6-layer MoS2 in AbA BcB AbA CaC AbA BcB stacking, bottom-up stacking notation, uppercase anions by rev-vdW-DF2 (remark: not checked against measurements; this method probably binds layers somewhat too strongly) -> interlayer E_bind (per interface) 22.66 meV/Å²